{"compound": "Ca2Al3Ge", "space_group": "#25", "method": "r²SCAN", "shear modulus [GPa]": 34.8, "elastic modulus (E) [GPa]": 84.2, "Poisson ratio (ν)": 0.21, "ρ [g/cc]": 2.69, "B [GPa]": 41.7, "universal elastic anisotropy (A_U)": 1.0}
{"compound": "NpZrN2Te", "space_group": "#11", "method": "r2SCAN shifted to the HSE06 gap", "theoretical excess of the optical onset over the energy gap [eV]": 0.15, "direct absorption onset at α = 10 μm⁻¹ [eV]": 1.92, "direct contribution to the absorption coefficient at 589 nm [per μm]": 19, "maximum theoretical PV efficiency for a 0.5-micrometer-thick absorber (direct absorption only) [%]": 27.6}
{"compound": "BaCa2LaCu", "space_group": "P4/mmm", "method": "r²SCAN", "Ba 5p orbital occupancy per atom": 6.0, "occupied Ba 5p band center relative to the Fermi level [eV]": -14.51, "La 5d orbital occupancy per atom": 2.7, "occupied La 5d band center relative to the Fermi level [eV]": -1.10, "La 4f orbital occupancy per atom": 0.1, "occupied La 4f band center relative to the Fermi level [eV]": -1.29}
{"compound": "GdNpO4", "space_group": "#123", "system": "155Gd Mössbauer resonance", "method": "r²SCAN", "Gd isomer shift relative to the SmPd3 source [mm/s]": 0.55, "quadrupole coupling eQV_zz at the Gd site [mm/s]": -2.17, "V_zz at the Gd nucleus [×10²¹ V/m²]": -4.93, "EFG asymmetry parameter η at the Gd site": 0.00}